Simulation summary

the study of a defect (r2SCAN+rVV10, against HSE06's band edges) run on cubic intermetallic La3Cu3Bi4 (No. 220), carbon interstitial finished: E_f(defect) at EF = (EV + EC)/2 for the most favorable chemical potentials = 3.79 eV, ΔEf of the interstitial (EF at mid-gap, μ of the pure element) = 3.79 eV
r2SCAN run on orthorhombic zirconium aluminum silicide (Zr2AlSi) (No. 38), (001) slab finished: E_surf = 1.9 J/m²
r2SCAN run on orthorhombic calcium titanium oxide (Ca2TiO4) (No. 55), (011) slab finished: E_surf = 1.1 J/m²
r2SCAN run on NbPdB (Cmcm) finished: volume = 12 A^3/atom
r2SCAN+rVV10 run on Ba2Si (Pnma) finished: K0 = 25 GPa
r2SCAN run on orthorhombic BaSbF5 (No. 57) finished: D_calc = 4.79 g/cm^3, energy above the convex hull of competing phases = -64 meV per atom, cohesive energy of the solid = 4.56 eV/atom
r2SCAN+rVV10 run on BaAu2 (P6/mmm) finished: net magnetic moment μ = 0.0 μ_B/atom
r2SCAN run on orthorhombic Li2Ge2O5 (No. 37) finished: K0 = 70 GPa
B3LYP run on Ba7ZnW8O32 (P1), no spin finished: E_f = -2.8 eV/atom
r2SCAN run on orthorhombic intermetallic V3Sn(110) surface (No. 63) finished: E_vac − EF = 4.5 eV
r2SCAN run on tetragonal intermetallic Mn3Al (No. 139), neutral missing manganese atom, Mn-rich finished: energy of formation = 1.8 eV
a fit to the RPA's screening (on r2SCAN's bands) run on RbCOF3 (P21/c) finished: inverse screening length μ = 1.44 Å⁻¹
r2SCAN+rVV10 run on monoclinic BaSeF (No. 12) finished: volume = 24 A^3/atom
an estimate of Ce³⁺'s light (r2SCAN+U ΔSCF and a learned potential's force constants, scaled to measurement) run on lutetium aluminum garnet (Lu3Al5O12) finished: predicted energy of the 5d–4f luminescence of Ce³⁺ = 2.54 eV
r2SCAN run on tetragonal manganese aluminum silicide (MnAlSi) (No. 139) finished: net magnetic moment μ = 0.0 μ_B/atom
r2SCAN run on Ta2Nb3 (Fmmm) finished: shear modulus G = 37 GPa, tensile modulus = 104 GPa
r2SCANh run on cubic indium gallium vanadium nitride (In7Ga24VN32) (No. 215) (remark: the magnetic order is undecided) finished: net magnetic moment μ = 0.0 μ_B/atom
r2SCAN run on tetragonal intermetallic MnPd3Cu4 (No. 123) finished: volume = 13 A^3/atom
r2SCAN run on NaCl-type SnTe finished: E_f = -0.3 eV/atom; vs measured: formation enthalpy = -61.2 kJ/mol (NaCl structure (B1), 298 K)
RPBE run on orthorhombic intermetallic Ba2Bi3 (No. 71) (remark: +1.32 eV on another face) finished: N adsorption energy (RPBE) = 1.03 eV
r2SCAN run on orthorhombic yttrium nickel germanide (YNiGe2) (No. 63), (131) slab (remark: on (131), next to Ni and Y) finished: adsorption energy ΔE_ads of CH4 dissociated into neighboring fragments, calculated with r2SCAN = 0.56 eV
r2SCAN run on tetragonal intermetallic SrAuGa6 (No. 123) finished: net magnetic moment μ = 0.0 μ_B/atom
r2SCAN run on orthorhombic yttrium indium silicide (Y16InSi31) (No. 42) finished: D_calc = 4.30 g/cm^3, energy above the convex hull of competing phases = 106 meV per atom, cohesive energy of the solid = 4.98 eV/atom, N(EF) = 0.53 per eV per atom
r2SCAN run on HfSi2O6 (C2/c) finished: optical dielectric constant calculated with r2SCAN = 2.89